DFT results

According to r2SCAN, 3C-SiC (space group F-43m) has an energy relative to the P63mc structure of -0.11 meV/atom.
At the LDA level, zinc blende ZnS (remark: doubtful: it includes the strain energy of another functional's geometry) shows an energy relative to the P63mc structure of -2.14 meV/atom.